Simulation summary

formula	case	theory	remark	activation barrier (from the adsorbed state) [eV]	transition-state energy (relative to the separated reactants) [eV]	reverse barrier (from the adsorbed products) [eV]
OH-terminated α-cristobalite SiO₂(101) with 4.9 OH nm⁻² as single silanols	reaction O-WF5* + tBuOH → O-WF4(OtBu)* + HF (co-reactant's ligand exchange; following O-H* + WF6 → O-WF5* + HF; the grafted W is bonded to one O of the surface), simulation cell of area 1.63 nm²	HSE06-D3(BJ)//r2SCAN+rVV10	r2SCAN+rVV10 missed its lab check on barriers; a higher saddle may lie on the way	1.26	0.26	0.88